Simulation summary

Crystal; Symmetry; System; Method; Result
RbIn2TlSe4; P-6m2; -2% biaxial strain in the (10-10) plane; SevenNet-0 (machine-learned potential); "E(ε) − E(0) 3.401 meV per atom; average in-plane stress (tensile positive) -0.947 GPa"
CdHg2In3Sb3S3; Cm; -; PBEsol; K_0 45 GPa